Computed values

## α-cristobalite SiO2(101) with 4.9 Q³ silanols/nm², C atom (in a molecule with no bond to the surface; bonded to H, 2 C and Ru; one of 5 alike) of intact adsorbed (2,4-dimethylpentadienyl)(ethylcyclopentadienyl)ruthenium, coverage 0.61 per nm²
HSE06 ΔSCF on r2SCAN+rVV10 geometries results
remark: not checked against measurements
core-level C 1s binding-energy shift (relative to C bonded to H, 2 C and Ru in gaseous Ru(EtCp)(dmpd), 1.43, 1.43 and 2.19 Å from its heavy neighbours): 0.37 eV

## amorphous phase of In-Ga-Zn-O with 2:1:3 cation stoichiometry, 12 non-hydroxyl O atoms (those within 4 Å of the defect) at interstitial H (charge +1; as a hydroxyl; nearest metals Zn at 2.5 Å, Zn at 2.5 Å, In at 2.7 Å, Zn at 2.7 Å and In at 3.0 Å)
r²SCAN results
remark: not checked against measurements; a learned potential made the glass; without the cell's charged background, about 0.2 eV higher per unit of positive charge
mean initial-state chemical shift in O 1s binding energy with respect to the same sites in the defect-free host: -0.02 eV

## gas-phase reaction Se(OtBu)2 + NH3 → Se(NH2)(OtBu) + tBuOH
transition-state theory on ωB97M-V results
remark: not checked against measurements; the barrier from the reactants' complex may be much higher
decadic logarithm of the rate per molecule (s⁻¹) at T = 200 °C with 100 Pa of the co-reactant: -14.9
decadic logarithm of the rate per molecule (s⁻¹) at T = 300 °C with 100 Pa of the co-reactant: -11.9
decadic logarithm of the rate per molecule (s⁻¹) at T = 400 °C with 100 Pa of the co-reactant: -9.8

## wurtzite ZnO, vanadium on the zinc site, charge +3, no free-carrier scattering, 1e20 defects/cm³, averaged over directions
HSE06 (partly with r2SCAN force constants) + T-matrix and Boltzmann transport results
remark: the same calculation in r2SCAN missed its lab check on dopants that give free carriers; the defect's scattering is probably a little low
200 K lattice thermal conductivity: 39.8 W m-1 K-1
400 K lattice thermal conductivity: 21.3 W m-1 K-1
600 K lattice thermal conductivity: 14.7 W m-1 K-1

## cubic InP (space group F-43m), boron on the indium site, neutral
PBEsol results
B–P distance to the 4 nearest P neighbors: 2.08 angstrom
harmonic boron–phosphorus stretch constant for the 4 closest phosphorus atoms: 3.8 eV/Å²

## pristine RuAl(110), C atom (bonded to 3 H and N; one of 3 alike) of intact adsorbed AlH3(NMe3), coverage 1.00 per nm²
PBEsol ΔSCF on r2SCAN+rVV10 geometries results
remark: its lab check passed, but had no case like this; partly dissociated, with a bond stretched by over 18%; the hole is probably overscreened in this small cell; a charge-transfer final state, so the main line may lie higher
carbon 1s electron binding energy below the Fermi level after calibration against a single experimental peak: 286.69 eV

## InGaZnO4 (space group P2/m), zinc antisite on the indium site, with its cations ordered, on the In site with 6 O neighbours at a mean 2.19 Å, net spin 1 μB at charge 0 and 0 μB at charge -1, in a metastable form at charge -1
HISS results
remark: such values missed their lab check
PL band width W(0 K) for electron capture by the 0 state: 0.50 eV

## P21/c-phase Hf0.5Zr0.5O2 with 12.5% of cation sites Al, 6.25% of cation sites Ti and 3.12% of O sites vacant to compensate charge, stress-free, one quasi-random Hf13Zr13Al4Ti2O62 cell
LDA results
remark: not checked against measurements
direction-averaged optical permittivity: 5.01